DFT results

formula, symmetry, case, method, remark, result
MgZrPtPd, F-43m, -, LDA, -, density of states within about 0.2 eV of the Fermi level 0.627 states/eV per atom; mean Fermi velocity 5.405 10⁵ m/s
Cr1 In2 O8 Te1, No. 65, "(010) facet, 6.9-Å-thick slab", GGA-PBEsol, -, density of states within about 0.2 eV of the Fermi level 0.287 states/eV per atom; spin polarisation near the Fermi level 91.29 %; largest spin moment on one atom 1.666 μB
Co1 Ir3, No. 166, "(11-20) facet, 5.4-Å-thick slab", BEEF-vdW, -, density of states within about 0.2 eV of the Fermi level 1.395 states/eV per atom; spin polarisation near the Fermi level 0.20 %; largest spin moment on one atom 1.796 μB
Au1 Cu1 Ga1 Sc1, No. 216, "(110) facet, 8.9-Å-thick slab", EV93, -, density of states within about 0.2 eV of the Fermi level 0.458 states/eV per atom
ordered Ta1.5Nb0.5CN, No. 187, -, HSE06, -, density of states within about 0.2 eV of the Fermi level 0.425 states/eV per atom
ordered Hf0.5Ti0.5Ni, No. 11, "(010) facet, 4.0-Å-thick slab", MS1, -, density of states within about 0.2 eV of the Fermi level 0.959 states/eV per atom
Nb1 P1 Ru1, No. 62, "(001) facet, 14.3-Å-thick slab", BEEF-vdW, -, density of states within about 0.2 eV of the Fermi level 0.608 states/eV per atom
BaAuGa2, -, "(001) film, about 14 Å thick (on the ordered crystal's own axes)", GGA-PBEsol, -, density of states within about 0.2 eV of the Fermi level 0.561 states/eV per atom
Co1 S1 Se1, No. 156, -, rVV10, -, density of states within about 0.2 eV of the Fermi level 0.745 states/eV per atom; mean Fermi velocity 3.441 10⁵ m/s
Al1 In1 Te3, No. 160, "two-dimensional (2D) nanosheet, 2-layer stack", vdW-DF3-opt1, -, density of states within about 0.2 eV of the Fermi level 0.355 states/eV per atom
Ca1 Se1 Te1 Y1, No. 160, -, GGA-PBEsol, -, density of states within about 0.2 eV of the Fermi level 0.389 states/eV per atom; mean Fermi velocity 5.850 10⁵ m/s
Co1 Fe1 Si1, No. 189, "(10-10) facet, 5.1-Å-thick slab", HISS, -, density of states within about 0.2 eV of the Fermi level 0.194 states/eV per atom; spin polarisation near the Fermi level 61.81 %; largest spin moment on one atom 3.048 μB
Au1 Mg2 Sr1, No. 63, "(110) facet, 4.1-Å-thick slab", GGA-PBEsol, -, density of states within about 0.2 eV of the Fermi level 0.557 states/eV per atom
Pt3Ag2, I4/mmm, -, optB88-vdW, -, density of states within about 0.2 eV of the Fermi level 1.110 states/eV per atom
Si1 Ta1 W1, -, "thin (010)-oriented layer, ~9 Å slab cut parallel to the {100} planes of the tetragonal parent structure", GGA-PBEsol, -, density of states within about 0.2 eV of the Fermi level 0.887 states/eV per atom
As4 Ni1 Pd1 Sr2, No. 38, "(010) facet, 11.1-Å-thick slab", GGA-PBEsol, -, density of states within about 0.2 eV of the Fermi level 0.549 states/eV per atom
Fe1 Ru1 Sn1 Zr1, No. 216, "(110) facet, 11.1-Å-thick slab", BEEF-vdW, -, density of states within about 0.2 eV of the Fermi level 0.667 states/eV per atom; spin polarisation near the Fermi level -48.82 %; largest spin moment on one atom 2.107 μB
Cu2 Ge1, No. 129, -, GGA-PBEsol, -, density of states within about 0.2 eV of the Fermi level 0.338 states/eV per atom
C3 Ta2 Zr1, No. 15, "(010) facet, 14.3-Å-thick slab", GGA-PBEsol, -, density of states within about 0.2 eV of the Fermi level 0.317 states/eV per atom
Ni1 Ru3, No. 187, -, HISS, -, density of states within about 0.2 eV of the Fermi level 0.561 states/eV per atom; mean Fermi velocity 6.622 10⁵ m/s
PdF4 (palladium(IV) fluoride), No. 64, "two-dimensional (2D) nanosheet, 3-layer stack", r2SCAN+D3(BJ)-ATM, -, density of states within about 0.2 eV of the Fermi level 0.441 states/eV per atom
Fe5 Ni1 Pd3 Pt1, No. 99, -, r²SCAN, -, density of states within about 0.2 eV of the Fermi level 0.647 states/eV per atom; spin polarisation near the Fermi level -59.24 %; largest spin moment on one atom 3.256 μB
C1 Si4 Sn1, No. 44, "(100) facet, 7.1-Å-thick slab", r²SCAN, -, density of states within about 0.2 eV of the Fermi level 0.274 states/eV per atom
Ir1 Si1 Zr1, No. 62, "(100) facet, 13.0-Å-thick slab", HISS+SOC, -, density of states within about 0.2 eV of the Fermi level 0.454 states/eV per atom
Cr1 N5 Ti2 Zr2, No. 107, -, HSE06, not the ground state, density of states within about 0.2 eV of the Fermi level 0.295 states/eV per atom; spin polarisation near the Fermi level -4.41 %; largest spin moment on one atom 2.786 μB
BaRhPdSb2, P4/nmm, "(100) surface, 9.4 Å film", HISS, -, density of states within about 0.2 eV of the Fermi level 0.542 states/eV per atom
Au8 Rh1, No. 139, "(110) facet, 12.1-Å-thick slab", HSE06, -, density of states within about 0.2 eV of the Fermi level 0.309 states/eV per atom
Al4 Ir1 Ni2 Pt1, No. 107, "(100) facet, 6.1-Å-thick slab", r²SCAN, -, density of states within about 0.2 eV of the Fermi level 0.483 states/eV per atom
Ge3 Y1, No. 63, -, GGA-PBEsol, -, density of states within about 0.2 eV of the Fermi level 0.312 states/eV per atom
Pd7Al3, C2/m, "(110) surface, 15.4 Å film", r²SCAN, -, density of states within about 0.2 eV of the Fermi level 0.329 states/eV per atom
O6 V2 W1, No. 136, "(100) facet, 9.3-Å-thick slab", GGA-PBEsol, -, density of states within about 0.2 eV of the Fermi level 0.410 states/eV per atom; spin polarisation near the Fermi level 76.92 %; largest spin moment on one atom 1.183 μB
B3 Ir1, No. 194, "(11-20) facet, 7.3-Å-thick slab", r²SCAN, -, density of states within about 0.2 eV of the Fermi level 0.400 states/eV per atom